DFT results

Mo2Si [I4/mcm] (+5.4% shear strain between [100] and [001]) was studied in PET-OMAD-S (machine-learned potential), where its strain energy equals 17.61 meV per atom and its stress in shear equals 7.360 GPa.
B1 PbSe (+5.4% shear strain between [001] and [110]) was studied in LDA, where its strain energy equals 5.051 meV per atom and its stress in shear equals 1.107 GPa.
Ba₂CaWO₆ [C2/m] (+1% uniaxial strain along [001]) was studied in LDA, where its strain energy equals 0.706 meV per atom and its tension-positive uniaxial stress equals 1.742 GPa.
Within PBEsol, FrTl₂NbS₄ [I-42m] (+1.6% uniaxial strain along [110], other dimensions held) is found to have a strain energy of 0.824 meV per atom and a tension-positive uniaxial stress of 0.540 GPa.
Within PET-OMat-S+D3(BJ) (machine-learned potential), LiCuHfBr₆ [R3] (+1.5% shear strain between [1-100] and [0001]) is found to have a strain energy of 0.115 meV per atom and a stress in shear of 0.090 GPa.
Within BEEF-vdW, ordered InP₀.₈Sb₀.₂ [I-4m2] (-3% biaxial strain in the (001) plane) is found to have a strain energy of 12.71 meV per atom and an average in-plane normal stress (+ tensile, − compressive) of -2.436 GPa.
Within LDA, GaBP2 [P3m1] (+3% biaxial strain in the (0001) plane) is found to have a strain energy of 21.71 meV per atom and an average in-plane normal stress (+ tensile, − compressive) of 7.194 GPa.
CdI2-type SiS₂ [P-3m1] (-1% uniaxial strain along [11-20]) was studied in PBEsol+D3(BJ), where its strain energy equals 1.162 meV per atom and its tension-positive uniaxial stress equals -2.236 GPa.